Simulation summary

[r²SCAN] orthorhombic Co5LaP2 (Immm, #71): reflectivity for light of wavelength 450 nm = 50 %, reflectivity for light of wavelength 550 nm = 55 %, reflectivity for light of wavelength 633 nm = 57 %, reflectivity for light of wavelength 650 nm = 58 %
[r²SCAN] orthorhombic Pd2SnSr2 (Fdd2, #43): bare plasma frequency ω_pl = 0.95 eV, Fermi velocity v_F (rms) = 3.47 ×10⁵ m/s, ρλ = 209 ×10⁻¹⁶ Ω m², min. plasma freq. = 0.76 eV, Drude plasma energy (maximum over directions) = 1.24 eV, product of resistivity and electron mean free path along the most favourable axis = 146 ×10⁻¹⁶ Ω m²